Computed values

According to r²SCAN+rVV10, an O atom (bonded to 2 Si of the surface) of reacted N2O (split into N2 (with no bond to the surface) and O (on Si)) on Si(111) with a full monolayer of H, one bound to each top Si atom (surface coverage 0.87 nm⁻²) (remark: other products may be lower) has a distance from O to the nearest surface Si atom of 1.63 Å, a d_max(O–Si) to the surface of 1.65 Å and a vertical distance above the highest heavy atom of the adsorbate-free surface of 0.4 Å.